Simulation summary

the reaction MoBr4(g) + 4/3 (CH3)2NNH2(g) → Mo(s) + 4/3 CH3NCH2(g) + 2/3 N2(g) + 4 HBr(g) was studied in rev-vdW-DF2 (remark: this method missed its lab check, putting depositions too far uphill), where its electronic reaction energy equals 1.56 eV, its reaction free energy with each gas at 1 bar (200 °C) equals -1.40 eV, its reaction free energy with each gas at 1 bar (300 °C) equals -1.90 eV and its reaction free energy with each gas at 1 bar (400 °C) equals -2.39 eV.
the reaction Ru(acac)3(g) + 3/4 (CH3)3CNH2(g) → Ru(s) + 57/8 C2H4(g) + 3 CO2(g) + 3/4 HCN(g) (acac: acetylacetonate) was studied in optB88-vdW//rev-vdW-DF2 (remark: this method missed its lab check, putting depositions too far uphill), where its electronic reaction energy equals 6.07 eV, its reaction free energy with each gas at 1 bar (200 °C) equals -1.45 eV, its reaction free energy with each gas at 1 bar (300 °C) equals -2.86 eV and its reaction free energy with each gas at 1 bar (400 °C) equals -4.26 eV.